First-principles data

Within r2SCAN+rVV10//rev-vdW-DF2, EtCpH adsorbed on Co/Si-terminated CoSi2(110) (EtCpH: 1-ethylcyclopentadiene) (remark: the same calculation in rev-vdW-DF2 missed its lab check) is found to have an adsorption energy (negative values indicate binding) of -1.93 eV and a formation energy referenced to gas-phase CH4 and H2 of 6.09 eV.